Simulation summary

* SrIr2Zn in R-3m, No. 166: r2SCAN meta-GGA ρλ figure of merit along the worst transport axis 245 ×10⁻¹⁶ Ω m², spin polarization of the current 18 %
* Ta2Nb3Ru2 in C2/m, No. 12: r2SCAN meta-GGA ρλ figure of merit along the worst transport axis 15.0 ×10⁻¹⁶ Ω m²
* Ca2NiRuSn4 in Amm2, No. 38: r2SCAN meta-GGA ρλ figure of merit along the worst transport axis 32.0 ×10⁻¹⁶ Ω m²
* Mn5Co6Ge in Immm, No. 71: r2SCAN meta-GGA ρλ figure of merit along the worst transport axis 21.4 ×10⁻¹⁶ Ω m², spin polarization of the current 100 %
* BaMgPd in Cmcm, No. 63: r2SCAN+rVV10 ρλ figure of merit along the worst transport axis 33.2 ×10⁻¹⁶ Ω m²
* RhAu2Sn4 in C2/m: r2SCAN meta-GGA ρλ figure of merit along the worst transport axis 22.3 ×10⁻¹⁶ Ω m²
* SrGaSi in P6_3/mmc, No. 194: r2SCAN meta-GGA ρλ figure of merit along the worst transport axis 36.5 ×10⁻¹⁶ Ω m²
* Mg3Rh2PtIn3 in P-62m, No. 189: r2SCAN meta-GGA ρλ figure of merit along the worst transport axis 17.7 ×10⁻¹⁶ Ω m²
* ZrOsP in Pnma, No. 62: r2SCAN meta-GGA ρλ figure of merit along the worst transport axis 23.4 ×10⁻¹⁶ Ω m²
* HgInF in P4/nmm, No. 129: r2SCAN meta-GGA ρλ figure of merit along the worst transport axis 125 ×10⁻¹⁶ Ω m²
* Ca3Ag8Al in R3m, No. 160: r2SCAN meta-GGA ρλ figure of merit along the worst transport axis 23.1 ×10⁻¹⁶ Ω m²
* ErCuAs2 in P4/nmm, No. 129: r2SCAN meta-GGA ρλ figure of merit along the worst transport axis 276 ×10⁻¹⁶ Ω m²
* Ba5O4 in I4/m: r2SCAN+rVV10 ρλ figure of merit along the worst transport axis 50.8 ×10⁻¹⁶ Ω m²
* Sc3Pd2CuIn3 in P-62m: r2SCAN meta-GGA ρλ figure of merit along the worst transport axis 35.1 ×10⁻¹⁶ Ω m²
* LaZnIn4 in P2_1/m, No. 11: r2SCAN meta-GGA ρλ figure of merit along the worst transport axis 17.7 ×10⁻¹⁶ Ω m²
* NbPd9Bi2 in P4/mmm, No. 123: r2SCAN meta-GGA ρλ figure of merit along the worst transport axis 28.3 ×10⁻¹⁶ Ω m²
* Pt3GaO8 in R-3m: r2SCAN+rVV10 ρλ figure of merit along the worst transport axis 165 ×10⁻¹⁶ Ω m², spin polarization of the current -100 %
* SrCrN3 in Cmcm: r2SCAN meta-GGA ρλ figure of merit along the worst transport axis 240 ×10⁻¹⁶ Ω m², spin polarization of the current 55 %
* Y8Co5 in P2_1/c, No. 14: r2SCAN meta-GGA ρλ figure of merit along the worst transport axis 122 ×10⁻¹⁶ Ω m²
* Sc2MgHfN in P4/mmm, No. 123: r2SCAN meta-GGA ρλ figure of merit along the worst transport axis 23.6 ×10⁻¹⁶ Ω m²
* HfNi2Cu in Pmmn, No. 59: r2SCAN meta-GGA ρλ figure of merit along the worst transport axis 20.4 ×10⁻¹⁶ Ω m²
* Y5Al3C4 in P4/mbm, No. 127: r2SCAN meta-GGA ρλ figure of merit along the worst transport axis 40.2 ×10⁻¹⁶ Ω m²
* WRu2 in C2/m, No. 12: r2SCAN meta-GGA ρλ figure of merit along the worst transport axis 12.6 ×10⁻¹⁶ Ω m²
* Ca2MgAg in Amm2, No. 38: r2SCAN meta-GGA ρλ figure of merit along the worst transport axis 16.1 ×10⁻¹⁶ Ω m²
* La2CuN in Cmcm, No. 63: r2SCAN meta-GGA ρλ figure of merit along the worst transport axis 76.9 ×10⁻¹⁶ Ω m²
* VCoNi2 in P4/mmm, No. 123: r2SCAN meta-GGA ρλ figure of merit along the worst transport axis 14.4 ×10⁻¹⁶ Ω m², spin polarization of the current 48 %
* Hf2BTe in R-3m, No. 166: r2SCAN meta-GGA ρλ figure of merit along the worst transport axis 119 ×10⁻¹⁶ Ω m²
* Ti5NbMn6 in Immm, No. 71: r2SCAN meta-GGA ρλ figure of merit along the worst transport axis 10.6 ×10⁻¹⁶ Ω m², spin polarization of the current -38 %
* CuRhO3 in Cmmm, No. 65: r2SCAN+U ρλ figure of merit along the worst transport axis 50.6 ×10⁻¹⁶ Ω m², spin polarization of the current 100 %
* CoPtSn4 in P4/mmm, No. 123: r2SCAN meta-GGA ρλ figure of merit along the worst transport axis 23.0 ×10⁻¹⁶ Ω m²
* La5Mn2B6 in R-3m, No. 166: r2SCAN meta-GGA ρλ figure of merit along the worst transport axis 40.9 ×10⁻¹⁶ Ω m²
* MgZr2Rh2 in P4/mbm, No. 127: r2SCAN meta-GGA ρλ figure of merit along the worst transport axis 19.9 ×10⁻¹⁶ Ω m²